MgSc4In3 in Pmma, Zr substituting for Sc (site 2 of 2), 1 in 16 | r2SCAN | unit-cell edge length a: 10.28 Å | b: 6.511 Å | unit-cell edge length c: 5.331 Å | average bond length at the dopant site (12 nearest neighbors): 3.166 Å | relative change in volume per atom: -0.191 %
Cs<sub>2</sub>WClBr<sub>5</sub> in I4mm, neutral tungsten on the bromine site (site 1 of 2), 36-atom cell | PBEsol | density of states N(E) averaged over approximately EF ± 0.4 eV: 0.699 states/eV per atom
CaLaPdCu in F-43m | OFR2 | density of states N(E) averaged over approximately EF ± 0.4 eV: 0.644 states/eV per atom
InGa5TeSe3S2 in Cm | HSE06+D3(BJ) | calculated E_gap: 1.8 eV
tetragonal Ti3Ag in P4/nmm, Au_Ag, 1 out of 8 | OFR2 | density of states N(E) averaged over approximately EF ± 0.4 eV: 1.158 states/eV per atom
SrMg2Ag in Cmcm, (001) surface, 8.4 Å film | r2SCAN | work function: 3.3 eV
tetragonal ZrTiSi2O8 in I-4 | PBEsol (remark: doubtful: it relaxed to a cell whose proportions differ from the given one's by over 8%) | harmonic average of the effective mass of holes over crystal directions: 1.417 m₀ | ΔE_mix vs. I41/a ZrSiO4 and I41/a TiSiO4: 17.32 meV per atom
tetragonal InAlBi2 in I-42d | PBEsol | second-order elastic constant C44: 23.63 GPa | Poisson's ratio (Hill): 0.301 | longitudinal sound velocity vl (polycrystalline): 3.079 km/s | polycrystalline shear wave velocity: 1.644 km/s | Debye temperature derived from elastic moduli: 167.5 K
rhombohedral NaAg3ZrSe3S in R3m | HSE06 | atomic volume: 28 Å^3/atom
ZrAuGaSn in Pmmm, Al substituting for Ga, 1 in 8 | r2SCAN+D3(BJ) | energy of substitution: -0.1 eV
triclinic BSeS in P-1 | HSE06+D3 (remark: doubtful) | me*: 2.01 m₀
rhombohedral LiSnS2 (10-10) surface in R-3m, 4.3 Å thick film | r2SCAN (remark: doubtful: a label or description may not fit the structure that was computed) | ionization energy: 5.8 eV